Computed values

trigonal ordered Sn0.25Si0.25Ge0.5 in P3m1, +2% biaxial strain in the (0001) plane by GGA-PBE -> out-of-plane strain normal to (0001) -0.604 %
hexagonal TaMo3Se8 in P-6m2, -1.6% biaxial strain in the (0001) plane by PBE+D3(BJ) -> out-of-plane strain normal to (0001) 0.606 %
trigonal GaAl2PAs2 in P3m1, +2.25% biaxial strain in the (0001) plane by GGA-PBE -> out-of-plane strain normal to (0001) -1.000 %
trigonal ordered WSe0.5Te1.5 in P3m1, -2.4% biaxial strain in the (0001) plane by PBE+D3(BJ) -> out-of-plane strain normal to (0001) 1.046 %
Ga4TeSeS2 in P3m1, +1% biaxial strain in the (0001) plane by rVV10 -> out-of-plane strain normal to (0001) -0.722 %
rhombohedral CeZr in R-3m, +1% biaxial strain in the (0001) plane by GGA-PBEsol -> out-of-plane strain normal to (0001) -0.758 %
BaZnO2 in P3121, +1.5% biaxial strain in the (0001) plane by GGA-PBE -> out-of-plane strain normal to (0001) -1.469 %
IrAl5 in R-3c, +1.6% biaxial strain in the (0001) plane by GGA-PBEsol -> out-of-plane strain normal to (0001) -1.780 %